Calculated properties

crystal, case, method, remark, result
clean m-HfO2(-111), "C atom (bonded to O and Co) of intact adsorbed CoCp(CO)2, surface coverage 0.76 nm⁻²", PBEsol ΔSCF on r2SCAN+rVV10 geometries, "not checked against measurements; less sure, as electrons probably drifted into a level that the hole pulls down", core-level C 1s binding-energy shift (relative to C bonded to O and Co in gaseous CoCp(CO)2) -1.26 eV
α-cristobalite SiO2 (101) with silanol number α_OH = 4.9 nm⁻² (single silanols), "C atom (in a molecule with no bond to the surface; bonded to 2 H, N and C; one of 4 alike) of intact adsorbed Zr(NEtMe)4, surface coverage 0.61 nm⁻²", HSE06 ΔSCF on r2SCAN+rVV10 geometries, "not checked against measurements; at best metastable, as a reacted form is lower", "core-level C 1s binding-energy shift relative to C bonded to 2 H, N and C in gaseous Zr(NEtMe)4 0.16 eV"
"hydroxylated α-Al2O3(0001), with 15.3 bridging OH per nm²", "C atom (in C4H10AlO3; bonded to 2 H, O and C) of the adsorbed product of the step O-AlEt2* + O3 → O-AlEt(CH2CH2-OOOH)* (earlier: AlEt3 monomer binds at O-H and loses Et as C2H6), coverage 0.73 per nm²", r2SCAN ΔSCF on r2SCAN+rVV10 geometries, not checked against measurements; the product may have lower forms, shift in carbon 1s binding energy from that of carbon bonded to 3 H and one C in the gas-phase AlEt3 monomer 0.04 eV; initial-state C 1s core-level binding-energy shift (reference: C bonded to 3 H and C in gaseous AlEt3) 1.08 eV; core-hole screening (final-state) term of the C 1s shift relative to C bonded to 3 H and C in gaseous triethylaluminium -1.04 eV
nitrided SiO2 on the 4H-SiC{0001} faces, C atom (bonded to 4 Si at 1.94 to 1.96 Å; 1.2 Å from the defect's centre; 0.6 Å into the 4H-SiC from the interface at the C face (000-1) of 4H-SiC) at an O vacancy (charge 0; 0.6 Å into the amorphous SiO2 from the interface at the C face (000-1) of 4H-SiC) in a stack, PBEsol ΔSCF on HSE06 geometries, atoms' shifts narrowly missed their lab check; one small model of the interface; a lower structure may be missing, C 1s core-level shift (CLS) referenced to the same atom in the defect-free cell -1.24 eV; initial-state contribution to the C 1s core-level shift relative to the same atom without the defect -1.03 eV; core-hole screening contribution to the C 1s shift with respect to the same atom in the absence of the defect -0.21 eV
beta-Si3N4 (0001) (clean surface), "C atom (in CH3; bonded to 3 H, and to Si of the surface) of reacted SiHMe3 (split into C2H7Si (on N and Si) and CH3 (on Si)), surface coverage 0.67 nm⁻²", PBEsol ΔSCF on r2SCAN+rVV10 geometries, "not checked against measurements; the surface is metastable, as it has a lower form; other products may be lower", core-level C 1s binding-energy shift (relative to C bonded to 3 H and Si in gaseous SiHMe3) -0.66 eV
hydroxylated monoclinic ZrO2(-111) surface (4.5 bridging OH/nm²), "C atom (bonded to 3 H and N; one of 3 alike) of intact adsorbed NMe3, surface coverage 0.75 nm⁻²", PBEsol ΔSCF on r2SCAN+rVV10 geometries, not checked against measurements, core-level C 1s binding-energy shift (relative to C bonded to 3 H and N in gaseous NMe3) -1.06 eV
clean GaAs(110) surface, "C atom (in C4H10Ga; bonded to 2 H, C and Ga; one of 2 alike) of reacted GaEt3 (split into C4H10Ga (on As) and C2H5 (on Ga)), surface coverage 0.74 nm⁻²", PBEsol ΔSCF on r2SCAN+rVV10 geometries, not checked against measurements; other products may be lower, "core-level C 1s binding-energy shift relative to C bonded to 2 H, C and Ga in gaseous GaEt3 -0.70 eV"
4H-SiC, "As–vacancy defect pair (AsSi–VSi), 4H polytype, charge -3, on the Si site with 4 C at 1.88 to 1.89 Å and the Si site with 4 C at 1.89 to 1.90 Å, atom: C with 3 Si at 1.77 Å, 2.1 Å from the defect", HSE06 ΔSCF on r2SCAN geometries, such values missed their lab check, C 1s XPS chemical shift vs. the equivalent site in the defect-free crystal -3.08 eV; C 1s core-level binding energy shift relative to the average over C sites in the perfect crystal -3.10 eV
clean Ru(0001), "C atom (bonded to H, 2 C and Ru; one of 5 alike) of intact adsorbed RuCp2, surface coverage 0.99 nm⁻²", PBEsol ΔSCF on r2SCAN+rVV10 geometries, "not checked against measurements; partly dissociated, with a bond stretched by over 18%; a charge-transfer final state, so the main line may lie higher", "E_B(C 1s) + Φ(adsorbate-free surface) − E_B(C 1s, C bonded to H, 2 C and Ru in RuCp2 gas) -0.18 eV"
"Si(100)-(2×1), with one H on each dimer atom", "C atom (in C5H5; bonded to H and 2 C, and to Si of the surface) of the adsorbed product of the step Si-H* + CoCp2 → Si-C5H5* + CoH(C5H5), coverage 0.85 per nm²", r2SCAN ΔSCF on r2SCAN+rVV10 geometries, not checked against measurements; the product may have lower forms, C 1s CLS relative to C coordinated to 4 H in an isolated CH4 molecule -1.78 eV; ΔBE_initial(C 1s) vs. C bonded to 4 H in CH4(g) 1.28 eV; final-state component ΔE_final of the C 1s shift from C bonded to 4 H in CH4 gas -3.06 eV
"Ge(100)-(2×1), with one OH and one H on each dimer, and every OH on the same side of the row", "C atom (in C11H24HfN3; bonded to H, 2 C and Hf; one of 5 alike) of reacted HfCp(NMe2)3 (turned into C11H24HfN3 (with H from the slab, on O)), coverage 0.78 per nm²", PBEsol ΔSCF on r2SCAN+rVV10 geometries, not checked against measurements; other products may be lower, "ΔE_B(C 1s) vs. C bonded to H, 2 C and Hf in HfCp(NMe2)3(g) -0.74 eV"
clean W(110), "C atom (in C2H5N; bonded to 3 H and N) of the adsorbed product of the step NMe2* → MeN=CH2* + H* (earlier: NMe2 is adsorbed alone), surface coverage 0.88 nm⁻²", r2SCAN ΔSCF on r2SCAN+rVV10 geometries, not checked against measurements; the product may have lower forms, "core-level C 1s binding-energy shift (relative to C bonded to 3 H and N in gaseous HNMe2, after adding the adsorbate-free surface's work function) -1.08 eV; initial-state part of the C 1s shift (relative to C bonded to 3 H and N in gaseous HNMe2, after adding the adsorbate-free surface's work function) 1.48 eV; final-state (screening) part of the C 1s shift (relative to C bonded to 3 H and N in gaseous HNMe2, after adding the adsorbate-free surface's work function) -2.56 eV"